DFT results

Within PBE0-D3(BJ)/SMD//B3LYP-D4 with 12 explicit outer waters, the aqueous protolytic equilibrium [TiF(H₂O)₅]²⁺ ⇄ [TiF(OH)(H₂O)₄]⁺ + H⁺ (remark: the same calculation in ωB97M-V/SMD missed its lab check; the method's mean absolute error on like measurements is 2.2 log units) is found to have a pKa (25 °C) of 2.5. the aqueous equilibrium [Au(C2O4)(H2O)]⁻ ⇌ [Au(C2O4)(OH)]²⁻ + H⁺ (ligand, in any protonation state: oxalate) was studied in PBE0-D3(BJ)/SMD//B3LYP-D4 with no outer waters and a literature proton hydration energy (remark: the same calculation in ωB97M-V/SMD missed its lab check; the method's mean absolute error on like measurements is 4.1 log units), where its pKa (25 °C) equals 6.2. the aqueous protolytic equilibrium [Y(C₂H₃O₂)(H₂O)₆]²⁺ ⇄ [Y(C₂H₃O₂)(OH)(H₂O)₅]⁺ + H⁺ (ligand, in any protonation state: acetate) was studied in LC-ωPBE-D3(BJ)/SMD//B3LYP-D4 with no outer waters and a literature proton hydration energy (remark: the same calculation in ωB97M-V/SMD missed its lab check; the method's mean absolute error on like measurements is 4.1 log units), where its pKa (25 °C) equals 10.1. Within ωB97M-V/C-PCM//B3LYP-D4 with no outer waters and a literature proton hydration energy, the formation of neutral [Au(C₆H₄N₃)(H₂O)] and H⁺ from the [Au(C₆H₅N₃)(H₂O)]⁺ cation in water (ligand, in any protonation state: benzotriazole) (remark: the same calculation in ωB97M-V/SMD missed its lab check) is found to have a pKa (25 °C) of 1.0. Within LC-ωPBE-D3(BJ)/SMD//B3LYP-D4 with no outer waters and a literature proton hydration energy, the uptake of one H₂O molecule by [Sb(H₃SiO₄)(OH)₂](aq) yielding [Sb(H₂SiO₄)(OH)₂(H₂O)]⁻(aq) plus H⁺(aq) (ligand, in any protonation state: silicate) (remark: the same calculation in ωB97M-V/SMD missed its lab check; the method's mean absolute error on like measurements is 4.1 log units) is found to have a pKa (25 °C) of 15.4. the aqueous protolytic equilibrium [Y(C₂H₄NO₂)(H₂O)₆]²⁺ ⇄ [Y(C₂H₄NO₂)(OH)(H₂O)₅]⁺ + H⁺ (ligand, in any protonation state: glycinate) was studied in r²SCAN-D4/SMD//B3LYP-D4 with 12 explicit outer waters (remark: the same calculation in ωB97M-V/SMD missed its lab check; the method's mean absolute error on like measurements is 2.6 log units), where its pKa (25 °C) equals 5.3. Within ωB97M-V/SMD//B3LYP-D4 with 12 explicit outer waters, the formation of neutral [Co(C₃H₂O₄)(OH)(H₂O)₃] and H⁺ from the [Co(C₃H₂O₄)(H₂O)₄]⁺ cation in water (ligand, in any protonation state: malonate) (remark: this method missed its lab check; the method's mean absolute error on like measurements is 1.6 log units; a structure keeps a stray imaginary mode) is found to have a pKa (25 °C) of 5.5 and a standard Gibbs free energy change for the reaction at 25 °C of 31.7 kJ mol⁻¹. the aqueous deprotonation with ligand loss [Hg(C₂H₅NO₂)(OH)(H₂O)]⁺ → [Hg(C₂H₄NO₂)(OH)] + H₂O + H⁺ (ligand, in any protonation state: glycinate) was studied in ωB97M-V/SMD//B3LYP-D4 with 12 explicit outer waters (remark: this method missed its lab check; the method's mean absolute error on like measurements is 1.6 log units), where its pKa (25 °C) equals 2.8 and its standard Gibbs free energy change for the reaction at 25 °C equals 16.2 kJ mol⁻¹. the aqueous equilibrium [Fe(C2H4NO2)(H2O)4]⁺ ⇌ [Fe(C2H4NO2)(OH)(H2O)3] + H⁺ (ligand, in any protonation state: glycinate) was studied in PBE0-D3(BJ)/SMD//B3LYP-D4 with 12 explicit outer waters (remark: the same calculation in ωB97M-V/SMD missed its lab check; the method's mean absolute error on like measurements is 2.2 log units), where its pKa (25 °C) equals 4.5. the formation of neutral [Mg(C₃H₂O₄)(H₂O)₄] and H⁺ from the [Mg(C₃H₃O₄)(H₂O)₄]⁺ cation in water (ligand, in any protonation state: malonate) was studied in PBE0-D3(BJ)/SMD//B3LYP-D4 with no outer waters and a literature proton hydration energy (remark: the same calculation in ωB97M-V/SMD missed its lab check; the method's mean absolute error on like measurements is 4.1 log units), where its pKa (25 °C) equals 3.1. the formation of neutral [Pd(C₂H₄NO₂)(OH)(H₂O)] and H⁺ from the [Pd(C₂H₄NO₂)(H₂O)₂]⁺ cation in water (ligand, in any protonation state: glycinate) was studied in LC-ωPBE-D3(BJ)/SMD//B3LYP-D4 with no outer waters and a literature proton hydration energy (remark: the same calculation in ωB97M-V/SMD missed its lab check; the method's mean absolute error on like measurements is 4.1 log units; a structure keeps a stray imaginary mode), where its pKa (25 °C) equals 6.3. the reaction [Mn(C₂H₅O₇P₂)(H₂O)₄]⁻(aq) ⇌ [Mn(C₂H₄O₇P₂)(H₂O)₄]²⁻(aq) + H⁺(aq) (ligand, in any protonation state: 1-hydroxyethane-1,1-diphosphonate) was studied in ωB97M-V/SMD//B3LYP-D4 with no outer waters and a literature proton hydration energy (remark: this method missed its lab check; the method's mean absolute error on like measurements is 4.1 log units), where its pKa (25 °C) equals 8.2 and its standard Gibbs free energy change for the reaction at 25 °C equals 47.0 kJ mol⁻¹.